Simulation summary

## AgVP2O7 in P21/c, (10-1) facet, O (out of PO) termination above O, P (out of PO), O, O, P, 3 O, AgV, AgV, 3 O, P, O, O and PO, from the bulk band edges
r2SCAN+U results
ionization energy: 6.81 eV